Simulation summary

[HSE06-D3(BJ)//r2SCAN+rVV10] SiOCH, modeled as methylated amorphous SiO2 with 2.8 Si-CH3 and 1.4 OH per nm², reaction C-H* + RuO4 → C-(RuO4·H)* at a full inhibitor layer of (dimethylamino)trimethylsilane (bound by SiMe3(NMe2) + H* → SiC3H9* + C2H7N; 0.7 per nm²), simulation cell cross-section 1.45 nm² (remark: not checked against measurements; one patch of a glass that a learned potential made; the slab may have a lower form): transition-state energy relative to the separated reactants = 0.69 eV, barrier height measured from the adsorbed state = 1.37 eV, ΔETS, inhibited minus uninhibited surface, each at its best site = 0.09 eV, energy of the adsorbed products relative to the separated reactants = -1.68 eV